crystal, space group, system, theory, remark, result
Ra₂LaOsO₆, Fm-3m, "neutral O monovacancy, 30 atoms per supercell", HSE, not the ground state, computed widest gap near the Fermi level 1.010 eV; computed gap between filled and empty levels 0.000 eV; net spin moment of the cell 9 μB; largest spin moment on one atom 1.828 μB
GaB₄P₄Sb, I-4, "neutral antisite Sb on the P sublattice, 30 atoms per supercell", HSE, -, computed widest gap near the Fermi level 1.545 eV; computed gap between filled and empty levels 1.545 eV
Ga4Al4N7P, Cm, "neutral Ga-on-Al antisite (site 4 of 4), 32-atom cell", r2SCAN0, -, computed widest gap near the Fermi level 1.833 eV; computed gap between filled and empty levels 1.833 eV
NaFeAlH₆, P312, "neutral antisite Al on the Fe sublattice, 72 atoms per supercell", HSE, -, computed widest gap near the Fermi level 3.331 eV; computed gap between filled and empty levels 0.000 eV
Cu₂ZnSnS₄, I-42m, "Mo dopant on a Zn site, 1/5 substitution", CAM-B3LYP, "doubtful: the k-mesh, or the interpolation on it, may be too coarse", computed widest gap near the Fermi level 1.138 eV; computed gap between filled and empty levels 0.532 eV
InAl3P2As2, P3m1, "neutral Al-on-In antisite, 72-atom cell", r²SCAN, -, computed widest gap near the Fermi level 1.929 eV; computed gap between filled and empty levels 1.929 eV
Ga2Al2P3As, Cmm2, "neutral P-on-As antisite, 32-atom cell", SCAN, -, computed widest gap near the Fermi level 1.685 eV; computed gap between filled and empty levels 1.685 eV
In₂AlP₃, P3m1, "Se dopant on a P site (site 2 of 6), 16.7% Se doping", r²SCAN, -, computed widest gap near the Fermi level 0.428 eV; computed gap between filled and empty levels 0.000 eV